Computed values

an ordered CuInTe₀.₅S₁.₅(001) slab [C2] was studied in r2SCAN+rVV10, where its surface energy σ equals 0.58 J m-2.
Within r2SCAN meta-GGA, the (102) surface of SrMg4Ni [Pmma] (no spin) is found to have a surface energy σ of 0.72 J m-2.
a Ti₅NbC₃(001) slab [C2/m] was studied in r2SCAN+rVV10, where its surface energy σ equals 2.78 J m-2.
Within r2SCAN meta-GGA, the (11-22) surface of Nb5Si3B [P63/mcm] is found to have a surface energy σ of 2.46 J m-2.